* AsInPSb (R3m, #160): HSE06 density of states N(E) averaged over approximately E<sub>F</sub> ± 0.2 eV 0.063 states/eV per atom
* Hf2ZrSe3Te3 (P3m1): HSE06+D3(BJ) density of states N(E) averaged over approximately E<sub>F</sub> ± 0.2 eV 0.109 states/eV per atom
* CNSi<sub>2</sub>Zr<sub>4</sub> (P-3m1, #164), constrained to the Ti<sub>4</sub>Si<sub>2</sub>CN lattice: r2SCAN density of states N(E) averaged over approximately E<sub>F</sub> ± 0.2 eV 0.294 states/eV per atom, shear modulus (VRH average) 158.6 GPa, isotropic Young's modulus in the Voigt–Reuss–Hill (VRH) scheme 418.1 GPa, elastic constant C<sub>11</sub> 503.3 GPa, elastic constant C<sub>12</sub> 272.5 GPa, elastic constant C<sub>13</sub> 332.3 GPa
* FeGaNi<sub>2</sub> (P4/mmm, #123), 7.5 GPa: rVV10 density of states N(E) averaged over approximately E<sub>F</sub> ± 0.2 eV 0.879 states/eV per atom, average Fermi velocity 2.015 10⁵ m/s, spin polarization near the Fermi level -74.02 %, maximum atom-resolved spin moment 2.387 Bohr magnetons, MAE (positive for easy axis) 0.056 meV atom⁻¹, MCA energy density (+ easy axis, − easy plane) 0.781 MJ/m³
* AsHgSn (C2, #5): LDA density of states N(E) averaged over approximately E<sub>F</sub> ± 0.2 eV 0.387 states/eV per atom
* AlMn (Pm-3m, #221), -0.75% [111] uniaxial strain: PBEsol+SOC density of states N(E) averaged over approximately E<sub>F</sub> ± 0.2 eV 1.051 states/eV per atom, maximum atom-resolved spin moment 1.844 Bohr magnetons, maximum absolute local orbital moment 0.036 Bohr magnetons; vs observed: unstrained AlMn (τ, P4/mmm): ordered moment = 1.94 μB (for Mn)
* AlBi2Se4 (R-3m): r2SCAN+rVV10 density of states N(E) averaged over approximately E<sub>F</sub> ± 0.2 eV 0.310 states/eV per atom
* As<sub>2</sub>HfMgTi<sub>2</sub> (I4mm, #107): LDA (remark: doubtful: the average over energy may be far from the value at the Fermi level itself, and can even change the other way) density of states N(E) averaged over approximately E<sub>F</sub> ± 0.2 eV 0.972 states/eV per atom